Computed values

We ran r²SCAN on a (1 0 1)-oriented YRhSb surface (Pnma, No. 62) and found that its surface energy is 1.13 J/m².
When a (0 0 1)-oriented LaNi2P2 surface (I4/mmm, No. 139) is calculated with learned potential, on a structure that it relaxed and DFT didn't, the adsorption energy of C by a learned potential, on a structure that it relaxed and DFT didn't is 3.10 eV, the adsorption energy of CH3 by a learned potential, on a structure that it relaxed and DFT didn't is 0.15 eV and the adsorption energy of C less that of CH3 by a learned potential, on a structure that it relaxed and DFT didn't is 2.95 eV.
When the Si(111) surface with 2/3 ML of H and 1/3 ML of Cl at a strain of +1% is calculated with r2SCAN, the ionisation potential is 5.30 eV and the electron affinity is 4.62 eV.
When YBi2MnO8 (C2/m, No. 12) is calculated with r²SCAN, the density is 6.80 g/cm³, the energy above competing phases is 38 meV/atom and the cohesive energy is 4.75 eV/atom.
When the (20-21) surface of NaSnN (P63mc) is calculated with r2SCAN+rVV10 (remark: may be polar), the surface energy is 1.01 J/m².
We ran LDA (rigid bands) on Br|Si3|F at +1% strain with 18×10¹² holes per cm² and found that its Stark shift of the gap is -13 meV, its gate voltage is -2.16 V and its capacitance-equivalent thickness is 1.47 nm.
When a (0 1 0)-oriented PbSnF8 surface (Cmmm, No. 65) is calculated with DD-RSH-CAM, with the vacuum from r2SCAN+rVV10, the ionisation energy by DD-RSH-CAM is 15.01 eV and the electron affinity by DD-RSH-CAM is 7.39 eV.
When a (1 0 1)-oriented BaNiSi surface (Pnma, No. 62) (NM calculation) is calculated with r²SCAN, the surface energy is 0.68 J/m².